Calculated properties

ScAl2 (Cmmm) by DFT (r2SCAN) => mean net atomic charge of Sc from Bader analysis 1.28 e, mean net atomic charge of Al from Bader analysis -0.64 e
RbRhIO6 (P312) by DFT (r2SCAN) => mean net atomic charge of Rb from Bader analysis 0.92 e, mean net atomic charge of Rh from Bader analysis 1.67 e, mean net atomic charge of I from Bader analysis 3.46 e, mean net atomic charge of O from Bader analysis -1.01 e
TbFeGe2 (P21/m) by DFT (r2SCAN) => mean net atomic charge of Tb from Bader analysis 1.58 e, mean net atomic charge of Fe from Bader analysis -0.18 e, mean net atomic charge of Ge from Bader analysis -0.70 e
C9H14N2O4Pt (P-1) by r²SCAN+rVV10 => mean net atomic charge of N from Bader analysis -1.03 e, mean net atomic charge of H from Bader analysis 0.11 e, mean net atomic charge of Pt from Bader analysis 0.78 e, mean net atomic charge of C from Bader analysis 0.51 e, mean net atomic charge of O from Bader analysis -1.20 e
RaTeSe2 (Pm) by r²SCAN+rVV10 => mean net atomic charge of Ra from Bader analysis 1.52 e, mean net atomic charge of Te from Bader analysis 0.22 e, mean net atomic charge of Se from Bader analysis -0.87 e
ThTeO5 (C2/c) by DFT (r2SCAN) => mean net atomic charge of Th from Bader analysis 2.88 e, mean net atomic charge of Te from Bader analysis 3.50 e, mean net atomic charge of O from Bader analysis -1.28 e
La2Pd3Si2 (C2/m) by DFT (r2SCAN) => mean net atomic charge of La from Bader analysis 1.41 e, mean net atomic charge of Pd from Bader analysis -0.80 e, mean net atomic charge of Si from Bader analysis -0.22 e
Rb4ZnH6 (Cm) by DFT (r2SCAN) => mean net atomic charge of Rb from Bader analysis 0.80 e, mean net atomic charge of Zn from Bader analysis 0.59 e, mean net atomic charge of H from Bader analysis -0.63 e
NaLaW2O8 (I-4) by DFT (r2SCAN) => mean net atomic charge of Na from Bader analysis 0.91 e, mean net atomic charge of La from Bader analysis 2.30 e, mean net atomic charge of W from Bader analysis 2.99 e, mean net atomic charge of O from Bader analysis -1.15 e
La6Ir3In (P21/m) by DFT (r2SCAN) => mean net atomic charge of La from Bader analysis 1.27 e, mean net atomic charge of Ir from Bader analysis -2.03 e, mean net atomic charge of In from Bader analysis -1.51 e
Na3Cr2MoO6 (C2/m) by r²SCAN+U => mean net atomic charge of Na from Bader analysis 0.86 e, mean net atomic charge of Cr from Bader analysis 1.82 e, mean net atomic charge of Mo from Bader analysis 1.87 e, mean net atomic charge of O from Bader analysis -1.35 e
LiMgMoF6 (P-31c) by r²SCAN+U => mean net atomic charge of Li from Bader analysis 0.92 e, mean net atomic charge of Mg from Bader analysis 1.80 e, mean net atomic charge of Mo from Bader analysis 2.17 e, mean net atomic charge of F from Bader analysis -0.82 e